Formula	Space group	System	Method	avg. 1NN radial relaxation around the defect (+ outward, − inward) [angstrom]	Maximum change in position of a host atom [angstrom]
B4Ir3Pu2Rh3	P6/mmm	neutral Ir on the Rh site (Ir_Rh), 24-atom host supercell	PBEsol	0.008	0.009
AlPt5Sn	P4/mmm	neutral Pt on the Sn site (Pt_Sn), 28-atom host supercell	r2SCAN	-0.027	0.052
GeRu8Si7	P4/mmm	neutral Ru vacancy (V_Ru) (next to 8 Si), 32-atom host supercell	r2SCAN	-0.071	0.074
W3Mo5N4	Pmm2	neutral W vacancy (site 1 of 3), 24-atom cell	r2SCAN	-0.001	0.122
MgSe2Te4Zn5	P3m1	neutral Se vacancy (V_Se) (site 2 of 2), 36-atom host supercell	r2SCAN	0.040	0.891
Al8CaMg3	P3m1	neutral Al vacancy (V_Al) (site 3 of 4), 36-atom host supercell	r2SCAN	-0.021	0.121
BaMo6Te8	R-3	neutral Te vacancy (4-fold site), 30-atom cell	r2SCAN	0.035	0.178
Bi2Sb2Se3Te3	C2/m	neutral Bi on the Se site (Bi_Se) (6-fold site), 30-atom host supercell	r2SCAN+D3(BJ)	0.064	0.132
Cu4NaS4	P-3m1	neutral Na vacancy (V_Na), 36-atom host supercell	r2SCAN	-0.031	0.086
AgLa2Ni4P3	P-4m2	neutral La vacancy (V_La), 30-atom host supercell	PBEsol	-0.064	0.663
MgY3Sc3Se8	R-3m	neutral Se vacancy (5-fold site), 30-atom cell	r2SCAN	-0.069	0.583
Pd4Te5S3	P3m1	neutral Te-on-S antisite (site 3 of 3), 36-atom cell	r2SCAN+rVV10	0.089	0.217
Cd3ZnS2Se2	Amm2	neutral S vacancy (4-fold site), 32-atom cell	PBEsol	-0.452	0.940
MgCe2Si2	P4/mbm	neutral Ce vacancy, 30-atom cell	PBEsol	-0.020	0.089
Ga8P7As	P1	neutral Ga vacancy (site 5 of 8), 32-atom cell	r2SCAN	-0.067	0.114
HgSe2Te4Zn5	P3	neutral Zn vacancy (V_Zn) (next to 1 Se and 3 Te), 36-atom host supercell	r2SCAN	-0.187	0.242